formula & symmetry & theory & mean Bader basin volume (Er) [Å³] & mean Bader basin volume (Ti) [Å³] & mean Bader basin volume (Ga) [Å³] \\
\hline
ErTi2Ga4 & I4/mmm & DFT-r2SCAN & 16.3 & 12.3 & 20.3 \\